Computed values

formula & space group & functional & result \\
\hline
CaHfV2O8 & I-4m2, tetragonal & DFT-r2SCAN & hole effective mass mh* in the (001) plane 3.9 m_e; mh* (∥ c) 8.0 m_e \\
TiCo2Au & P4/mmm, tetragonal & DFT-r2SCAN & Ti 3d PDOS at EF (states/eV/Ti atom) 0.16; Co 3d PDOS at EF (states/eV/Co atom) 0.47; Au 5d PDOS at EF (states/eV/Au atom) 0.061 \\
MgIrIn4 & Pmma & DFT-r2SCAN & formation energy per atom -0.23 eV per atom \\
FeCmTeO6 & P-31c, trigonal & r²SCAN+U & electron density-of-states effective mass 2.1 m_e; effective DOS Nc (T = 300 K) 7.9e+19 cm⁻³; spacing of the two lowest conduction bands in the spin channel of the CBM 0.00 eV; spin splitting between the conduction band edges 1.00 eV; valence-band hole effective mass 3.0 m_e; valence-band density-of-states effective mass 4.2 m_e \\
CePdIn5 & P4/mmm, tetragonal & DFT-r2SCAN & average Ce Bader charge 1.22 e; average Pd Bader charge -0.89 e; average In Bader charge -0.07 e \\
Ti2Ni4GaAl & P-3m1 & DFT-r2SCAN & Re(ε) at 633 nm 12; ε2 at 633 nm 29 \\
NaMn5Br12 & C2/m, monoclinic & r²SCAN+U+rVV10 & largest local spin moment inside an integration sphere 4.56 μB \\
Cs3CaV2O8 & C2/m, monoclinic & DFT-r2SCAN & absolute value of eQV_zz/h at the vanadium nucleus 1.03 MHz; frequency of the uppermost V NQR line 0.216 MHz \\
Li2PdSe2 & Cmc21 & DFT-HSE06 & calculated VBM–CBM gap 1.35 eV \\
Cs2CuH3 & P6_3/mmc, hexagonal & r²SCAN+rVV10 & CBM effective mass 1.10 m_e \\
Rh5Zn4Si & P4/mmm, tetragonal & DFT-r2SCAN & Re(ε) at 633 nm -2.7; ε2 at 633 nm 16 \\
ordered Ag2Te0.5Se0.5 & C2/c, monoclinic & DFT-r2SCAN & plasma energy ħω_p 0.72 eV; vF,rms 3.86 ×10⁵ m/s; product of electrical resistivity ρ and carrier mean free path λ 397 ×10⁻¹⁶ Ω m²; ħω_p,min 0.66 eV; maximum plasma frequency 0.79 eV; product of resistivity and electron mean free path along the most favourable axis 331 ×10⁻¹⁶ Ω m² \\
YGaAl & C2/m, monoclinic & DFT-r2SCAN & Y 4d PDOS at EF (states/eV/Y atom) 0.92; Ga 4s PDOS at EF (states/eV/Ga atom) 0.026; Ga 4p PDOS at EF (states/eV/Ga atom) 0.24; Al 3p PDOS at EF (states/eV/Al atom) 0.24 \\
NaLiNi2F6 & R3, rhombohedral & r²SCAN+U & calculated lowest direct bandgap 5.16 eV \\
EuZr(BO3)2 & R-3, rhombohedral & DFT-r2SCAN & volume magnetization μ0M 0.67 T \\
VPd12Au3 & P4/mmm, tetragonal & DFT-r2SCAN & V 3d PDOS at EF (states/eV/V atom) 1.68; Pd 4d PDOS at EF (states/eV/Pd atom) 1.21; Au 5d PDOS at EF (states/eV/Au atom) 0.28 \\
C5H5BrCuN3O2 & P2_1/c, monoclinic & r²SCAN+rVV10 & energy above the ground-state hull 346 meV atom⁻¹; cohesion energy 4.62 eV per atom; theoretical density 2.51 g cm⁻³ \\
Ti2W2C3 & C2/m, monoclinic & DFT-r2SCAN & average Bader volume of Ti 8.3 Å^3; average Bader volume of W 15.0 Å^3; average Bader volume of C 10.7 Å^3 \\
C18H11BrN3O4Re & P-1 & r²SCAN+rVV10 & Vzz(Re) 18.6 ×10²¹ V/m²; electric field gradient asymmetry η at the rhenium nucleus 0.54; absolute value of eQV_zz/h at the rhenium nucleus 871 MHz; frequency of the uppermost Re NQR line 248 MHz; Vzz(Br) 24.3 ×10²¹ V/m²; electric field gradient asymmetry η at the bromine nucleus 0.25 \\
Li2IrIn & F-43m, cubic & DFT-r2SCAN & CIELAB lightness L* 84; colour parameter a* 1; CIE 1976 b* coordinate 6; chroma C* 6 \\
RbFeMo2O8 & P-3, trigonal & r²SCAN+U & Curie–Weiss temperature -10 K \\
Ba2Pt3AgGe4 & P-4m2, tetragonal & DFT-r2SCAN & formation energy per atom -0.69 eV per atom \\
Cs3InSe3 & C2/m, monoclinic & r²SCAN with spin–orbit coupling & SOC-induced valence-band spin splitting 0.00 meV; valence-band spin-splitting coefficient α 0.00 eV Å; CB spin splitting 0.00 meV; spin-splitting strength α in the conduction band 0.00 eV Å \\
Ag2MnPuO6 & R-3 & DFT-r2SCAN & net magnetic moment μ 0.50 μB/atom \\
Na2Cu2PuS4 & C2/m, monoclinic & DFT-r2SCAN & net magnetic moment μ 0.00 μB/atom \\
HfTiRh2Bi2 & Pm, monoclinic & DFT-HSE06 & calculated lowest direct bandgap 1.26 eV; calculated SOC-corrected band gap 1.18 eV; calculated lowest direct bandgap including spin-orbit interaction 1.21 eV \\
PdPaS3 & P2_1/c, monoclinic & DFT-r2SCAN & average Bader volume of Pd 17.6 Å^3; average Bader volume of Pa 18.8 Å^3; average Bader volume of S 25.1 Å^3 \\
CrP3O9 & Cc & r²SCAN+U & bulk modulus K 68 GPa \\
FrBiTe2 & R-3m & r²SCAN+rVV10 & energy above the ground-state hull 0.0 meV atom⁻¹; theoretical density 6.92 g cm⁻³; ΔEf with SOC -0.645 eV per atom \\
BiMgO2F & P2_1/m, monoclinic & DFT-r2SCAN & bulk modulus K 47 GPa \\
AgMg5O6 & C2/m, monoclinic & DFT-r2SCAN & energy above the ground-state hull 86 meV atom⁻¹; cohesion energy 4.79 eV per atom; theoretical density 4.53 g cm⁻³ \\
double perovskite Ba2EuSbO6 & - & DFT-r2SCAN & 5s orbital population per Sb atom (occupied states) 0.7; barycentre of the filled part of the Sb 5s band referenced to the valence band edge Ev -7.73 eV; 5p orbital population per Sb atom (occupied states) 1.1; barycentre of the filled part of the Sb 5p band referenced to the valence band edge Ev -4.56 eV; 2p orbital population per O atom (occupied states) 5.1; barycentre of the filled part of the O 2p band referenced to the valence band edge Ev -2.27 eV \\